Computed values

Ca$_2$RuNi$_2$ (space group Immm) by GGA-PBEsol → electrical resistivity at 300 K 21.4 μΩ·cm
Zr$_5$TaSi$_4$ (space group P4/m) by GGA-PBEsol → electrical resistivity at 300 K 21.8 μΩ·cm
V$_3$Ge (space group P4/mmm) by GGA-PBEsol → electrical resistivity at 300 K 57.6 μΩ·cm; vs observed: V3Ge (β-W type, Pm-3n): resistivity 89 μΩ cm (298 K)
TaTi$_2$W$_3$C$_3$ (space group P3m1) by r²SCAN → electrical resistivity at 300 K 29.5 μΩ·cm
TaNb$_2$ (space group Cmmm) by r²SCAN → electrical resistivity at 300 K 22.8 μΩ·cm
Zr$_2$GeSi$_2$ (space group C2/c) by GGA-PBEsol → electrical resistivity at 300 K 66.6 μΩ·cm
Rh2AlB2 (space group I4/mmm) by GGA-PBEsol → electrical resistivity at 300 K 35.7 μΩ·cm
LaRhSi$_2$ (space group R$\bar{3}$m) by GGA-PBEsol → electrical resistivity at 300 K 31.1 μΩ·cm
HfTiCN (space group R3m) by GGA-PBEsol → electrical resistivity at 300 K 13.2 μΩ·cm
LaMgAg$_2$In$_2$ (space group P$\bar{3}$m1) by r²SCAN → electrical resistivity at 300 K 33.9 μΩ·cm
PdAg$_3$ (space group P6$_3$/mmc) by GGA-PBEsol → electrical resistivity at 300 K 2.1 μΩ·cm
V$_4$CN$_3$ (space group Pmm2), lattice fixed to that of Ta$_4$CN$_3$ by r²SCAN (remark: doubtful) → electrical resistivity at 300 K 179.8 μΩ·cm
LaScOs (space group P4/nmm) by GGA-PBEsol → electrical resistivity at 300 K 43.8 μΩ·cm
Nb$_2$NiAl$_3$ (space group P6$_3$/mmc) by GGA-PBEsol → electrical resistivity at 300 K 19.2 μΩ·cm
Ti4CAs2N (space group P-3m1) by r²SCAN → electrical resistivity at 300 K 38.6 μΩ·cm
ZrTa$_3$Ga$_2$ (space group Fmm2) by r²SCAN → electrical resistivity at 300 K 43.7 μΩ·cm
VTiCN (space group P4/nmm) by r²SCAN → electrical resistivity at 300 K 58.4 μΩ·cm
CaPt3Ga4 (space group P4/mmm), on the lattice of SrPt3Ga4 by r²SCAN → electrical resistivity at 300 K 19.5 μΩ·cm
ZrAuAl$_2$ (space group P4/mmm), lattice fixed to that of ZrAuGa$_2$ by GGA-PBEsol → electrical resistivity at 300 K 15.3 μΩ·cm
TaWMo$_2$As$_4$ (space group Amm2) by r²SCAN → electrical resistivity at 300 K 25.0 μΩ·cm
Mg$_6$LaSc (space group P4/mmm) by GGA-PBEsol → electrical resistivity at 300 K 22.5 μΩ·cm
TaMo$_3$ (space group P4/nmm) by r²SCAN → electrical resistivity at 300 K 4.7 μΩ·cm
IrRh$_2$Zn (space group I$\bar{4}$m2) by r²SCAN → electrical resistivity at 300 K 12.4 μΩ·cm
Ca2HfTaN4 (space group P2/m) by GGA-PBEsol → electrical resistivity at 300 K 24.9 μΩ·cm
AuRh3 (space group P-6m2), on the lattice of IrRh3 by GGA-PBEsol → electrical resistivity at 300 K 15.2 μΩ·cm
LaAuAl3 (space group I4mm) by r²SCAN → electrical resistivity at 300 K 14.5 μΩ·cm
Ru$_2$PtNi (space group Cmmm) by GGA-PBEsol → electrical resistivity at 300 K 13.6 μΩ·cm
W3TiC4 (space group Amm2) by r²SCAN → electrical resistivity at 300 K 62.9 μΩ·cm
Zn$_2$Ga (space group P$\bar{3}$m1) by r²SCAN → electrical resistivity at 300 K 8.3 μΩ·cm
Sr$_2$LiSi (space group Amm2) by r²SCAN → electrical resistivity at 300 K 101.5 μΩ·cm
MgMoRu$_2$ (space group P4/mmm) by r²SCAN → electrical resistivity at 300 K 25.1 μΩ·cm
MgZr2C (space group R-3m), on the lattice of MgTi2C by r²SCAN → electrical resistivity at 300 K 14.4 μΩ·cm